reaction SiI* + H* → HI* + Si* on Si-terminated tetragonal MoSi2(112) precovered with 7.3 Si per nm², surface cell area 1.24 nm² / r²SCAN+rVV10//rev-vdW-DF2 (remark: the same calculation in rev-vdW-DF2 missed its lab check on clean surfaces' barriers; the surface itself rearranges; the layer rearranges into a lower form than its reference; an adsorbed state may be short-lived; the search may have missed a lower arrangement of the layer; only an estimate, as no saddle converged) / reaction barrier referenced to the separately adsorbed reactants 2.41 eV
gas-phase dissociative ionization e⁻ + InMe(AsH3) → In(AsH3) + CH3⁺ + 2 e⁻ / r²SCAN-D4//ωB97X-D3(BJ) (remark: not checked against measurements) / thermochemical threshold Eth(0 K) 12.19 eV
monoclinic ZrO2 (space group P21/c), interstitial K / r²SCAN (remark: a lower state may be missing) / number of unpaired electrons (q = +1) 0.0 / number of unpaired electrons (q = 0) 1
gaseous CH2=CF, name: 1-fluorovinyl radical / ωB97M-V without VV10//ωB97X-D3(BJ) (remark: not checked against measurements) / mean static electronic polarisability 4.09 Å³
dissociative ionization of gas-phase SF3Cl by electron impact to give SF3⁺ + Cl + 2e⁻ / B2GP-PLYP-D3(BJ)//ωB97X-D3(BJ) (remark: not checked against measurements) / thermochemical threshold Eth(0 K) 10.60 eV
dipolar dissociation (DD) channel e⁻ + HfO(OH)2 → O⁻ + [Hf(OH)2]⁺ + e⁻ (gas phase) / r²SCAN-D4//ωB97X-D3(BJ) (remark: not checked against measurements) / thermochemical threshold Eth(0 K) 12.04 eV
a-SiO_x with x = 1.5 (simulation cell: Si44O66), one H2 molecule, most favorable site in one cell, center to nearest glass atom 3.05 Å before insertion, shortest contact after insertion 2.89 Å for H–O, no thermal motion / r²SCAN+rVV10 (remark: the glass is a bond-switching model) / highest harmonic frequency from the guest-only partial Hessian 4350 1/cm / 2nd highest harmonic frequency of the guest (host atoms fixed) 240 1/cm / 3rd highest harmonic normal-mode frequency of the gas species with the glass network fixed 230 1/cm / guest harm. vib. freq. (4th highest, glass fixed) 190 1/cm / guest harm. vib. freq. (5th highest, glass fixed) 150 1/cm
free pair of neutral fluorine and bismuth atoms, lowest state found, impact parameter b = 0, vs. Ecm / scalar-relativistic ωB97M-V (remark: not checked against measurements; lacks spin-orbit coupling, which matters here) / r_min(E = 1 eV) 1.562 Å / r_min(E = 3 eV) 1.509 Å / r_min(E = 10 eV) 1.389 Å / r_min(E = 30 eV) 1.219 Å / r_min(E = 100 eV) 0.987 Å
acid dissociation [TiCl(OH)3(H2O)2] ⇌ [TiCl(OH)4]⁻ + H2O + H⁺ in aqueous solution / ωB97M-V/C-PCM//B3LYP-D4 with no outer waters and a literature proton hydration energy (remark: the same calculation in ωB97M-V/SMD missed its lab check) / dissociation constant (pKa, 25 °C) 1.0
bare molybdenum(110), reaction [C5H14NSi]* + HfCl4 → Cl* + [C5H14NSi]HfCl3* at a full inhibitor layer of (dimethylamino)trimethylsilane (bound by SiMe3(NMe2) → SiC5H14N* + ½ H2; 2.0 per nm²), A = 1.54 nm², P = 10 Pa / transition-state theory on rev-vdW-DF2//r²SCAN+rVV10 (remark: not checked against measurements; with estimated vibrations) / log10[k(250 °C)/s⁻¹] for the adsorbed precursor state reacting 3.5
clean bixbyite Y2O3(111), reaction Y(acac)2* + Hacac(g) → Y(acac)3* + H* (on O) at a top Y atom (originally bonded to 5 O), 1.94 nm² surface cell / RPBE//r²SCAN+rVV10 (remark: not checked against measurements; a state may be metastable) / ΔE of ligand uptake -0.06 eV
Pt in place of one Rh atom 4.3 Å below the Al/Rh-terminated RhAl(110) surface / rev-vdW-DF2 (remark: this method missed its lab check on pure metals) / E_f(Pt_Rh) with respect to solid Pt and Rh 0.28 eV
adsorbate-free Al(111), reaction MoCl4* → MoCl3* + Cl* (further dissociation; following MoCl5 → MoCl4* + Cl*; the grafted Mo is bonded to four Al of the surface), 1.10 nm² surface cell / r²SCAN+rVV10 (remark: other bonds change too; the saddle covers only part of the step; the saddle may be that of another motion) / d(Mo–Cl) at the TS (bond cleaved) 4.47 Å / lower limit of the transition-state imaginary frequency 46 1/cm
gas-phase dissociative ionization e⁻ + Rh(MeCp)(C4H6) → Rh(C4H6)⁺ + MeCp + 2 e⁻, ligand: butadiene / r²SCAN-D4//ωB97X-D3(BJ) (remark: not checked against measurements) / thermochemical threshold Eth(0 K) 10.52 eV
gaseous MgCp, name: (cyclopentadienyl)magnesium / binary-encounter-Bethe (BEB) theory on Hartree-Fock orbitals with an ωB97M-V threshold (remark: not checked against measurements) / total electron-impact ionization cross section at 8 eV 0.565 Å² / total electron-impact ionization cross section at 10 eV 1.76 Å² / total electron-impact ionization cross section at 12 eV 3.07 Å² / total electron-impact ionization cross section at 15 eV 4.65 Å² / total electron-impact ionization cross section at 20 eV 7.47 Å² / total electron-impact ionization cross section at 30 eV 11.2 Å²
hydroxylated (101) surface of α-cristobalite SiO2, 4.9 OH nm⁻², all single silanols, reaction O-Mo(NtBu)2(NMe2)* + H2O → O-Mo(NtBu)2(OH)* + HNMe2 (co-reactant's ligand exchange; following O-H* + Mo(NtBu)2(NMe2)2 → O-Mo(NtBu)2(NMe2)* + HNMe2; the grafted Mo is bonded to one O of the surface), 1.63 nm² surface cell / r²SCAN+rVV10 / TS distance between the Mo and O atoms that become bonded 2.60 Å / TS distance between the H and O atoms that become bonded 1.57 Å / TS distance between the H and N atoms that become bonded 1.33 Å / TS bond length of the shorter of the two O–H bonds that are cleaved 1.01 Å / R(O-H) in the transition-state geometry, longer of the two bonds broken 1.17 Å / d(Mo–N) at the TS (bond cleaved) 2.09 Å